DFT results

a free-standing (011) film of 8 cation layers cut from polar orthorhombic (Pca21) HfO2, polar axis c, with 1 × (O added as a peroxide) on each face per 37 Å² cell by r2SCAN on r2SCAN+rVV10 geometries (remark: not checked against measurements; it may have no barrier to the lower form; only metastable) => vacuum level offset ΔE$_{vac}$ (positive polar face minus negative polar face) -1.19 eV
freestanding (001)-oriented Hf$_{0.5}$Zr$_{0.5}$O$_{2}$ thin film 6 cation layers thick, cut from the ferroelectric orthorhombic Pca2_1 phase, polar axis along c, alternating Hf/Zr layers, 3 F⁻ added to the positive face and 3 F substituted for O on the negative face per 1×2 cell (53 Å²) by r2SCAN on r2SCAN+rVV10 geometries (remark: not checked against measurements; it may have no barrier to the lower form; only metastable) => vacuum level offset ΔE$_{vac}$ (positive polar face minus negative polar face) -0.15 eV
a free-standing (011) film of 8 cation layers cut from polar orthorhombic (Pca21) ZrO2, polar axis c, with 2 H2O taken up on each face and 1 × (H⁺ taken off on the positive face and H⁺ added on the negative face) per 38 Å² cell by LDA on r2SCAN+rVV10 geometries (remark: not checked against measurements; sensitive to the arrangement of H) => vacuum level offset ΔE$_{vac}$ (positive polar face minus negative polar face) 1.00 eV